Simulation summary

Within transition-state theory on r2SCAN+rVV10 (no better than guessing on published processes), the initial uptake of (cyclopentadienyl)tris(dimethylamido)hafnium after the inhibitor 1,2,4-triazole (100 Pa; a full layer wherever it stays) on Cu(111) (clean) vs. a-SiO$_2$ (4.1 OH nm⁻²) (precursor supplied at 10 Pa) (remark: this method missed its lab check on sticking probabilities; first steps on ideal surfaces, not a film's selectivity; one patch of a glass that a learned potential made; the limits are for a further step that takes 1 s or no time; the slab has a lower form; this approach missed its lab check on selectivity; uptake on Cu(111) is rough) is found to have a lower limit of log10 of the uptake rate on Cu(111) over that on SiO2 (150 °C) of -5.5 and a upper limit of log10 of the uptake rate on Cu(111) over that on SiO2 (150 °C) of 0.0.